First-principles data

At the r2SCAN level, ThPd₂Si₂ (I4/mmm) shows a states at the Fermi level per eV per atom of its element (Th 6d) of 0.53, a states at the Fermi level per eV per atom of its element (Th 5f) of 0.25, a states at the Fermi level per eV per atom of its element (Pd 4d) of 0.25 and a states at the Fermi level per eV per atom of its element (Si 3p) of 0.29.

According to r2SCAN, Ta₅Nb₂W (Pbam) has a states at the Fermi level per eV per atom of its element (Ta 5d) of 0.84, a states at the Fermi level per eV per atom of its element (Nb 4d) of 0.96 and a states at the Fermi level per eV per atom of its element (W 5d) of 0.60.

According to r2SCAN, HoCo₄B (P6/mmm) has a states at the Fermi level per eV per atom of its element (Ho 5d) of 0.28, a states at the Fermi level per eV per atom of its element (Co 3d) of 0.63 and a states at the Fermi level per eV per atom of its element (B 2p) of 0.23.

According to r2SCAN, Zr₆GaSn₂ (P-62m) has a states at the Fermi level per eV per atom of its element (Zr 4d) of 0.91, a states at the Fermi level per eV per atom of its element (Ga 4s) of 0.014, a states at the Fermi level per eV per atom of its element (Ga 4p) of 0.11, a states at the Fermi level per eV per atom of its element (Sn 5s) of 0.010 and a states at the Fermi level per eV per atom of its element (Sn 5p) of 0.14.